Within r²SCAN, FeB4 on O-terminated diamond(001) is found to have a γ_int of -0.82 J/m2.
Within r²SCAN, TaNi2 on AlGaN2(10-10) is found to have a γ_int of 1.59 J/m2.
Within r²SCAN, a film of PtGa2 on AlAs(001) is found to have a γ_int of 0.99 J/m2.
Within r²SCAN, a film of Y on ZnSe(001) is found to have a γ_int of -3.67 J/m2.
Within r²SCAN, a film of PdSi on Si(111), with segregated Ca is found to have a γ_int of 0.49 J/m2.
Within r²SCAN, NiSi2 on AlP(001) is found to have a γ_int of 0.53 J/m2.
a film of ZrNi on AlN(000-1) was studied in r²SCAN, where its γ_int equals 1.85 J/m2.
a film of Au on CdTe(110) was studied in r²SCAN, where its γ_int equals 0.65 J/m2.
a film of MgIn on diamond(111) was studied in r²SCAN, where its γ_int equals 2.98 J/m2.
a film of Al on O-terminated diamond(100) was studied in r²SCAN, where its γ_int equals -5.18 J/m2.
Within r²SCAN, a film of ScGa3 on InGaAs2(110) is found to have a γ_int of 0.28 J/m2.
Within r²SCAN, a film of TaNi2 on GaN(000-1) is found to have a γ_int of 1.20 J/m2.
a film of PtTe2 on 6H-SiC(0001) was studied in r²SCAN, where its γ_int equals 0.92 J/m2.
a film of Mo3Si on Si(111), with segregated In was studied in r²SCAN, where its γ_int equals 1.40 J/m2.
a film of YGa on 3C-SiC(100) was studied in r²SCAN, where its γ_int equals 1.41 J/m2.
a film of Nb3Te on Si(111) was studied in r²SCAN, where its γ_int equals 0.32 J/m2.
Pt3Ga on GaN(000-1) was studied in r²SCAN, where its γ_int equals 0.79 J/m2.
Within r²SCAN, a film of ZrH on ZnS(001) is found to have a γ_int of -1.37 J/m2.
Within r²SCAN, a film of Au3In on AlGaSb2(001) is found to have a γ_int of 0.24 J/m2.
a film of ErAu on α-Ga2O3(0001) was studied in r²SCAN, where its γ_int equals -4.68 J/m2.
a film of Ni2In3 on α-Ga2O3(0001) was studied in r²SCAN, where its γ_int equals 1.32 J/m2.
MoAl5 on AlN(10-10) was studied in r²SCAN, where its γ_int equals 1.76 J/m2.
a film of Ti5Sn3 on InP(100) was studied in r²SCAN, where its γ_int equals -0.38 J/m2.
Within r²SCAN, a film of PtCoO2 on SiGe(100) is found to have a γ_int of -3.61 J/m2.